DFT results

* SrNiIO6 (C2, #5): r2SCAN occupation n_3d per Ni atom 8.1, nickel 3d band centre (filled states only, valence band top at zero) -2.54 eV, occupation n_5p per I atom 1.4, iodine 5p band centre (filled states only, valence band top at zero) -7.08 eV, occupation n_2p per O atom 5.0, oxygen 2p band centre (filled states only, valence band top at zero) -3.47 eV